Compound & Space group & Case & Theory & Remark & Result & experiment \\
\hline
AgAlS$_2$ (silver aluminum disulfide) & R-3m, No. 166 & - & r2SCAN & - & directionally averaged hole effective mass (harmonic mean) 0.663 m_e & - \\
NaCN (sodium cyanide) & Cc, No. 9 & at 0.5 GPa & WC & doubtful & directionally averaged hole effective mass (harmonic mean) 3.146 m_e & - \\
CTe$_2$ (carbon ditelluride) & Pa-3, No. 205 & - & MGGAC & - & directionally averaged hole effective mass (harmonic mean) 0.697 m_e & - \\
ilmenite NiTiO3 & R-3 & - & r2SCAN & - & directionally averaged hole effective mass (harmonic mean) 1.559 m_e; largest local magnetic moment (spin contribution) 1.643 Bohr magnetons & ordered moment 2.3 μB (for Ni, neutron diffraction) \\